DFT results

Ca5Cu6O12 (space group No. 13), (001)-oriented surface, O-terminated, with Ca beneath, from the bulk band edges; r2SCAN; E_vac − E_VBM 4.7 eV
RbNa2NiO2 (space group No. 139), (101)-oriented surface, terminated by half a layer of Rb, with Na beneath, from the bulk band edges; r2SCAN (remark: The ionisation energy lies outside the usual range, so it may be wrong); E_vac − E_VBM 1.0 eV